crystal & space group & functional & result \\
\hline
Bi$_{2}$CuTiO$_{6}$ & P2$_{1}$/c & DFT-r2SCAN & K$_{0}$ 122 GPa \\
LaY$_{3}$ & P$\bar{6}$m2 & DFT-r2SCAN & interband imaginary permittivity ε″ at 3 eV 10; interband imaginary permittivity ε″ at 5 eV 3.2 \\
Ta$_{2}$NbSe$_{2}$S$_{4}$ & Cm & r2SCAN+rVV10 & elastic modulus c$_{11}$ 186 GPa; elastic modulus c$_{12}$ 55.2 GPa; elastic modulus c$_{13}$ 7.5 GPa; elastic modulus c$_{22}$ 187 GPa; elastic modulus c$_{23}$ 7.7 GPa; elastic modulus c$_{33}$ 45.7 GPa \\
YRu4Sn6 & I-42m & DFT-r2SCAN & V/N 21.0 Å³/atom \\
Gd3WO6(BO3) & P63 & DFT-r2SCAN & magnetization M 0.50 μB per atom \\
Ba$_{3}$Mg$_{9}$Zn$_{2}$ & Immm & DFT-r2SCAN & width of the photon-energy range with hyperbolic dispersion 0.00 eV; mean interband ε″ (800–2500 nm) 45 \\
C$_{5}$H$_{5}$BrCuIN$_{2}$ & P2$_{1}$/c & r2SCAN + spin-orbit coupling & valence-band spin-splitting energy 0.00 meV; valence-band spin-splitting constant 0.00 eV Å; CB spin splitting 0.00 meV; spin-splitting coefficient α for conduction electrons 0.00 eV Å \\
C$_{9}$H$_{12}$ClCuN$_{5}$O$_{6}$ & P$\bar{1}$ & r2SCAN+rVV10 & magnetization M 0.00 μB per atom \\